Simulation summary

[HSE06] Al2Si2Ti (No. 164): calculated band-gap energy = 0.0 eV